| Compound | Symmetry | Case | Functional | DOS within ~0.4 eV of E_F [states/eV per atom] |
|---|---|---|---|---|
| Nb14FePt | P4/mmm, No. 123 | neutral niobium monovacancy (site 3 of 5), 32-atom simulation cell | HSE06 | 0.625 |